ZrAg₂In(1 1 0) slab (P4mm), 4.5 Å film | DFT-r2SCAN | D(E) averaged from about 0.2 eV below to about 0.2 eV above E_F 0.856 states/eV per atom